With r2SCAN+rVV10, we obtain for the etch step (*O)2SiF2 + HF(g) + H2O(g) → (*O)SiF3 + *OH + H2O(g) (HF breaking the Si-O back bond, with H2O as the proton's relay; once the site has reacted with 2 HF) on dehydroxylated α-quartz SiO$_2$(0001) with siloxane bridges (cell area 1.44 nm²) (remark: this method missed its lab check on barriers) an activation energy from the adsorbed state of 0.29 eV, a TS energy relative to isolated reactants of -0.65 eV and a reverse activation barrier with respect to the adsorbed final state of 0.40 eV.

With r2SCAN+rVV10, we obtain for the reaction SiH2Cl2(g) → SiHCl2* + H* (dissociative adsorption) at the two atoms of one dimer (bare Si and bare Si) on bare Si(001)-2×1 surface (2.36 nm² supercell) (remark: this method missed its lab check on barriers) an activation energy from the adsorbed state of 0.24 eV and an E$_a$,overall (largest energy increase from any state to a later one) of 0.24 eV.